According to GGA-PBEsol, TiCoPtAl in Pmma, no. 51 (remark: doubtful: the average over energy may be far from the value at the Fermi level itself, and can even change the other way) has a density of states within about 0.4 eV of the Fermi level of 0.747 states/eV per atom.